{"formula": "fluorinated bixbyite Y2O3(111), with 3.1 bridging F per nm²", "case": "Cl atom (bonded to 3 Y of the surface) of reacted MoO2Cl2 (split into ClMoO2 (on O and Y) and Cl (on Y)), coverage 0.52 per nm²", "xc": "HSE06 ΔSCF on r²SCAN+rVV10 geometries", "remark": "not checked against measurements; other products may be lower", "Cl 2p3/2 core-electron binding energy shift (ΔCEBE) relative to Cl bound to Mo in an isolated MoO2Cl2 molecule [eV]": -3.54}
{"formula": "surface-hydroxylated m-HfO2(-111) (2.3 OH_t and 2.3 OH_br per nm²)", "case": "Cl atom (bonded to W, and to Hf of the surface; one of 3 alike) of intact adsorbed WCl6, at a coverage of 0.76/nm²", "xc": "PBEsol ΔSCF on r²SCAN+rVV10 geometries", "remark": "not checked against measurements; at best metastable, as a reacted form is lower; a bond of the surface opens", "Cl 2p3/2 core-electron binding energy shift (ΔCEBE) relative to Cl bound to W in an isolated WCl6 molecule [eV]": -1.75}
{"formula": "bare Pt(111)", "case": "Cl atom (in Cl3Si; bonded to Si, and to Pt of the surface) of reacted SiHCl3 (split into Cl3Si (on Pt) and H (on Pt)), coverage 0.94 per nm²", "xc": "PBEsol ΔSCF on r²SCAN+rVV10 geometries", "remark": "not checked against measurements; other products may be lower", "ΔBE(Cl 2p3/2) vs. Cl bonded to Si in SiHCl3(g) (adsorbate-free surface work function Φ added) [eV]": -2.09}
{"formula": "bare Co(0001) surface", "case": "Cl atom (bonded to Zr, and to Co of the surface; one of 2 alike) of intact adsorbed ZrCl4, at a coverage of 1.19/nm²", "xc": "RPBE ΔSCF on r²SCAN+rVV10 geometries", "remark": "not checked against measurements", "ΔBE(Cl 2p3/2) vs. Cl bonded to Zr in ZrCl4(g) (adsorbate-free surface work function Φ added) [eV]": -2.62}